First-principles data

1. Sn₂TiZrS₈, 2D sheet: PBE ionization energy 6.65 eV